Computed values

Task: estimate the TASK result for an O vacancy with added 2 H near the interface of Al2O3 on GaN(0001) (2.7 Å into the amorphous Al2O3 from interface 1, the Ga face, (0001), of GaN against Al2O3) (remark: one site in one model; shallow levels aren't counted; the passivant doesn't stay bonded at the defect; includes a wider rearrangement of the stack).
Answer: preferred charge state in the p-type limit (Fermi level at the GaN VBM) 4 e and q (EF at GaN CBM) 0.00 e

Task: estimate the HSE06 hybrid DFT result for a Ga dangling bond with N_3 back-bonding and an added O, near the SiO2/GaN interface on the polar faces (distance from interface 1 0.7 Å, within GaN, (0001) Ga-face in contact with SiO2) (remark: one site in one model; shallow levels aren't counted; a lower structure may be missing; the passivant also bonds to other atoms).
Answer: preferred charge state in the p-type limit (Fermi level at the GaN VBM) 1 e and q (EF at GaN CBM) -1 e

Task: estimate the HISS result for an N dangling bond (backed by three Ga) with added OH near the interface of Si3N4 on the polar faces of GaN (1.0 Å into the GaN from interface 2, the N face, (000-1), of GaN against Si3N4) (remark: one site in one model; shallow levels aren't counted; a lower structure may be missing; a nearby site is lower; a lower state of another sort isn't counted; its depth differs with its charge).
Answer: preferred charge state in the p-type limit (Fermi level at the GaN VBM) 1 e and q (EF at GaN CBM) 0.00 e

Task: estimate the HISS result for interstitial H near the Al2SiO5/GaN(0001) interface (1.8 Å from interface 1 into the amorphous Al2SiO5 layer, Ga-polar GaN(0001) in contact with a-Al2SiO5, +1 charge state bonded to 1 O, -1 charge state bonded to 1 Si) (remark: one site in one model; shallow levels aren't counted; includes a wider rearrangement of the stack; its depth differs with its charge).
Answer: preferred charge state in the p-type limit (Fermi level at the GaN VBM) 1 e and q (EF at GaN CBM) -1 e

Task: estimate the HISS result for interstitial O near the interface of HfO2 on GaN(0001) (5.4 Å into the GaN from interface 2, the N face, (000-1), of GaN against HfO2, bonded to 4 Ga at charge +2, bonded to 2 Ga + 1 N at charge 0) (remark: one site in one model; shallow levels aren't counted; includes a wider rearrangement of the stack; the defect moves or rebonds away from this site).
Answer: preferred charge state in the p-type limit (Fermi level at the GaN VBM) 2 e and q (EF at GaN CBM) 0.00 e